First-principles data

compound; space group; theory; mean Bader effective charge Q_B of Zr [e]; mean Bader effective charge Q_B of Pd [e]; mean Bader effective charge Q_B of In [e]
Zr3Pd2In3; P-62m; r²SCAN; 1.50; -1.53; -0.47